Simulation summary

La2Pd2In in P4/mbm, r2SCAN structure by HSE06 + Boltzmann transport with a constant mean free path (remark: the same calculation in r2SCAN missed its lab check; the mean Hall coefficient's sign depends on the scattering that is assumed) → normal Hall coefficient at 295 K (low field along a, negative for n-type conduction) 1.79 ×10⁻¹⁰ m³/C, RH (ordinary, B → 0, B ∥ c, T = 295 K, negative if electron-like) 2.82 ×10⁻¹⁰ m³/C, ordinary Hall coefficient R0 in the weak-field limit at 295 K, averaged over directions (negative for electron-like carriers) 2.13 ×10⁻¹⁰ m³/C
β′-TaRu, r²SCAN geometry by HSE06 + Boltzmann transport with a constant mean free path (remark: the same calculation in r2SCAN missed its lab check; the lattice has imaginary phonons at 295 K in one or more functionals; the mean Hall coefficient's sign depends on the scattering that is assumed) → normal Hall coefficient at 295 K (low field along a, negative for n-type conduction) -0.392 ×10⁻¹⁰ m³/C, RH (ordinary, B → 0, B ∥ c, T = 295 K, negative if electron-like) -1.27 ×10⁻¹⁰ m³/C, ordinary Hall coefficient R0 in the weak-field limit at 295 K, averaged over directions (negative for electron-like carriers) -0.686 ×10⁻¹⁰ m³/C